We ran RPBE on a single Ni atom adsorbed at a close-packed step of Au(100) and found that its total-energy difference, adatom at the base of the step minus adatom on the terrace is -0.130 eV. When C54-TiSi2(001), restructured from the clean surface, after adsorbing 5.1 O per nm² (A = 1.57 nm² per surface cell) is calculated with RPBE//r2SCAN+rVV10 (remark: a rebuilt layer, which a real surface needn't reach), the work function (WF) is 4.45 eV and the change in surface work function compared with the surface before modification is 0.15 eV. We ran HSE06 ΔSCF on r2SCAN geometries on the complex formed by a Cl dopant on an O site and a Nb dopant on a Zr site (Cl_O–Nb_Zr) in baddeleyite (ZrO2) (charge -2, on the O site with 3 Zr at 2.05 to 2.16 Å, atom: Nb with 5 O at 2.03 to 2.25 Å, 1 Cl at 2.46 Å and 1 Zr at 2.74 Å, part of the defect) (remark: such values missed their lab check, which had only other elements) and found that its Nb 3d core-level shift with respect to Nb_Zr in the +1 charge state is -5.63 eV. We ran optB88-vdW//rev-vdW-DF2 on Co(PF3)4 adsorbed on Si-terminated CoSi2(111) precovered with 6.1 Si per nm² (1.49 nm² cell) (remark: the same calculation in rev-vdW-DF2 missed its lab check on clean surfaces; the surface itself rearranges) and found that its E_form using solid Co and HF, PH3 and H2 gases as references is -9.57 eV and its change in adsorption energy relative to the clean surface (positive = weaker binding) is -1.14 eV. We ran DD-r2SCAN on the complex formed by a S dopant on an O site and a Ga vacancy (S_O–V_Ga) in monoclinic Ga2O3 (mean bond lengths 1.84 Å to the 4 O neighbours of the Ga site and 1.91 Å to the 3 Ga neighbours of the O site, net magnetization 0 μB at charge -1 and 1 μB at charge -2, metastable configuration of charge -1) (remark: the same atoms are lower as another defect; a lower electronic state was found; one charge is never the lowest (negative U); the host also self-traps holes; such values missed their lab check) and found that its vertical emission energy for radiative capture of a hole by the defect in charge state -2 is 0.80 eV. We ran r2SCAN+rVV10 on rev-vdW-DF2 geometries on an ordered monolayer of the phosphonic acid C7H9O3P (R-PO(OH)2 → RPO3H* + ½ H2, R = benzyl) on pristine W(110) (4.04 molecules per square nanometre, with 2 in the computational cell) (remark: this kind of calculation missed its lab check; such changes were mostly too negative) and found that its work function shift ΔΦ on coating is -2.58 eV. When C_O-H complex near the a-HfO2/a-InGa3Zn2O8 interface (a-InGa3Zn2O8 side of interface 2, d = 6.8 Å) is calculated with HSE06 (remark: one site in one model; this method missed its lab check), the isotropic C-13 hyperfine coupling of the atom with the largest spin density, charge state 0 is 82.5 MHz. We ran RPBE on rescaled r2SCAN geometries on the Mn-C pair (Mn on Cu's site and interstitial C) in CuAl2 in I4/mcm, no. 140 (θ-type cell of 96 sites, r = 3.99 Å, 1 common host neighbour, 4 Al around C) (remark: not checked against measurements; the functionals find different magnetic states; may not be converged with the k-mesh) and found that its E_b (positive if bound) is 0.008 eV. We ran PBEsol on the band of the O-H stretch of weakly hydrogen-bonded OH bonded to Si (the lower in wavenumber of 2 such; one mode per cell) at the reacting site after the step Mg-O-H* + HfCl4 → Mg-O-HfCl3* + HCl (earlier: MgCp2 binds at O-H and loses Cp as CpH, then H2O replaces the grafted group's Cp with OH, releasing CpH) on hydroxylated α-cristobalite SiO2(101) (single silanols, 4.9 OH/nm²) (A_cell = 1.6 nm²) (remark: not checked against measurements; the product may have lower forms; rough, from few k-points) and found that its in-plane infrared intensity I_x + I_y per cell is 380 km/mol. We ran RPBE on diffusion of Ta through the fcc Ir lattice (remark: the same calculation in r2SCAN missed its lab check) and found that its E_m of the substitutional Ta–Ir vacancy pair is 2.65 eV. We ran r2SCAN+rVV10 on wurtzite AlN co-doped with Mg (8.33% of cation sites) and Zr (8.33% of cation sites) ((0001) epitaxial film, biaxial strain of -2%, alloy modelled by one Al40Mg4Zr4N48 SQS, spatially uniform P reversal passing through hexagonal BN-like layers) and found that its mean anion displacement relative to the cations is 1.221 Å and its effective anion charge averaged over the switching path is -2.93 e. When a single Bi adatom on clean ZrN(100) is calculated with transition-state theory on rev-vdW-DF2 with r2SCAN+rVV10's prefactor (remark: the same calculation in r2SCAN+rVV10 missed its lab check on barriers; the program warned about an electronic state), the k_hop per path along the easiest direction (T = 25 °C) is 0.052 s⁻¹, the k_hop per path along the easiest direction (T = 100 °C) is 29 s⁻¹, the k_hop per path along the easiest direction (T = 250 °C) is 39000 s⁻¹ and the k_hop per path along the easiest direction (T = 400 °C) is 2.1e+06 s⁻¹. When the aqueous reaction HF + H10F2N4Si4 (SMILES F[Si]1(F)N[SiH2]N[SiH2]N[SiH2]N1) → SiF3(NHSiH2NHSiH2NHSiH2NH2) (purely implicit solvation in pure water, undissociated molecules at 1 M) is calculated with PBE0-D3(BJ)/SMD//B3LYP-D4 (remark: checked against only a few measurements; the continuum hydrates HF too weakly), the Gibbs free energy change for the reaction at 25 °C is -31.0 kJ/mol. We ran PBEsol ΔSCF on r2SCAN+rVV10 geometries on a surface O atom (bonded to H and Al, and to Ta of the adsorbate; donating an H bond to O; 0.6 Å below the adsorbate-free surface's top heavy atom) beside intact adsorbed Ta(NMe2)5 on a-Al2O3 functionalized with OH at 7.2 groups/nm² (coverage 0.45 × 10¹⁴ cm⁻²) (remark: its lab check passed, but had no case like this; one small patch, and a learned potential made the glass; the surface is metastable, as it has a lower form; partly dissociated, with a bond stretched by over 18%; at best metastable, as a reacted form is lower; a bond of the surface opens) and found that its O 1s BE (vs. E_vac of the adsorbate-free surface, one-point calibration to experiment) is 536.49 eV and its ΔE_B(O 1s) relative to the substrate line is 0.44 eV. We ran G0W0@ωB97X-D3(BJ)//ωB97X-D3(BJ) on gaseous Nb(O)Me (name: methyloxoniobium) (remark: not checked against measurements) and found that its binding energy of the occupied level numbered 1 from the HOMO, degenerate sets counted once is 7.4 eV, its binding energy of the occupied level numbered 2 from the HOMO, degenerate sets counted once is 7.7 eV, its binding energy of the occupied level numbered 3 from the HOMO, degenerate sets counted once is 9.9 eV, its binding energy of the occupied level numbered 4 from the HOMO, degenerate sets counted once is 12.0 eV, its binding energy of the occupied level numbered 5 from the HOMO, degenerate sets counted once is 12.2 eV and its binding energy of the occupied level numbered 6 from the HOMO, degenerate sets counted once is 13.7 eV. We ran HSE06 on a Ni interstitial defect (Ni_i) in HfSiO4 in I4_1/amd, no. 141 (at the lowest point of the migration energy curve) (remark: not checked against measurements) and found that its lowest eigenvalue of the elastic dipole tensor in charge state 0 (positive for lattice expansion) is 6.2 eV, its middle principal value of the elastic dipole tensor P_ij at q = 0 (positive = expands the crystal) is 10.6 eV and its maximum eigenvalue of the elastic dipole tensor P_ij for q = 0 (positive = expansive) is 12.2 eV.